Calculated properties

crystal; space group; system; theory; result
Ba2TiSnO6; Fm-3m; -2.4% (001) biaxial strain; DFT (PBEsol); "lowest ω_opt(Γ) (< 0 if imaginary) 84.51 cm^-1; relative permittivity εr (electronic contribution, averaged over directions) 5.250; directionally averaged long-wavelength refractive index 2.291; ne − no -0.006"
BN; Fmm2; +2.4% biaxial strain in the (010) plane, other dimensions held; rev-vdW-DF2; lowest ω_opt(Γ) (< 0 if imaginary) 750.9 cm^-1
In3NP2; P3m1; -; PET-MAD-S 1.6 (machine-learned potential); lowest ω_opt(Γ) (< 0 if imaginary) 46.25 cm^-1
Ca2PbMnO6; I4/m; -; PET-OMat-S (machine-learned potential); lowest ω_opt(Γ) (< 0 if imaginary) -164.8 cm^-1
BiCl3; P-31m; -; PBE+D3(BJ); "lowest ω_opt(Γ) (< 0 if imaginary) 24.21 cm^-1; relative permittivity εr (electronic contribution, averaged over directions) 3.959; directionally averaged long-wavelength refractive index 1.990; ne − no -0.265"
GeSnO3; Pm-3m; -; PW91; lowest ω_opt(Γ) (< 0 if imaginary) -233.7 cm^-1
YAlO3; R-3; -; MACE-MPA-0+D3(BJ) (machine-learned potential); lowest ω_opt(Γ) (< 0 if imaginary) 171.2 cm^-1
TaWAl6; P4/mmm; -; DFT (PBE); lowest ω_opt(Γ) (< 0 if imaginary) 87.76 cm^-1
Ti6C5; C2/m; -; PET-OMAD-S (machine-learned potential); lowest ω_opt(Γ) (< 0 if imaginary) 266.2 cm^-1
ZnTa2O6; P42/mnm; -; PET-OMat-S (machine-learned potential); lowest ω_opt(Γ) (< 0 if imaginary) 29.62 cm^-1
tetragonal HfO2; -; (001) plane strained biaxially by +2.25%, remaining dimensions unchanged; DFT (PBE); lowest ω_opt(Γ) (< 0 if imaginary) -77.23 cm^-1
ordered InAs0.5Sb0.5; P-4m2; -; SevenNet-l3i5 (machine-learned potential); lowest ω_opt(Γ) (< 0 if imaginary) 39.46 cm^-1